Calculated properties

We ran DD-PBE0 on HSE06 geometries on Mn_{Ga}-Be_{i} in GaN (charge +2, spin 2, about Cs symmetry, nucleus: Ga with 4 N at 1.93 to 1.97 Å, 3.2 Å from the atom with the most spin, mean of 2 alike) (remark: the isotropic part lacks core polarization) and found that its gallium-69 contact hyperfine constant is 17.6 MHz and its anisotropic part (A∥ − a_iso)/2 of the ⁶⁹Ga hyperfine interaction is 1.27 MHz.
When Tc on the Ga site in monoclinic Ga₂O₃ (charge +1, spin 3/2, on the Ga site with 6 O at a mean 2.00 Å, about Cs symmetry, nucleus: Ga with 4 O at 1.82 to 1.86 Å, 3.38 Å from the atom with the most spin, mean of 2 alike, the lower in isotropic coupling's size of 2 such) is calculated with DD-PBE0 on HSE06 geometries (remark: the isotropic part lacks core polarization), the gallium-69 contact hyperfine constant is 9.96 MHz and the anisotropic part (A∥ − a_iso)/2 of the ⁶⁹Ga hyperfine interaction is 1.08 MHz.
We ran DD-PBE0 on HSE06 geometries on Ti_{i} in GaAs (charge +1, spin 3/2, about Td symmetry, nucleus: Ga with 4 As at 2.39 to 2.53 Å and 1 Ti at 2.63 Å, 2.63 Å from the atom with the most spin, mean of 4 alike) (remark: the isotropic part lacks core polarization) and found that its gallium-69 contact hyperfine constant is 14.2 MHz and its anisotropic part (A∥ − a_iso)/2 of the ⁶⁹Ga hyperfine interaction is 4.34 MHz.